Simulation summary

crystal, space group, method, mixing enthalpy with respect to F4̄3m WRhNi₄ and F4̄3m WIrNi₄ [meV/atom]
W2IrRhNi8, P-4m2, MACE-MPA-0 (machine-learned potential), 0.012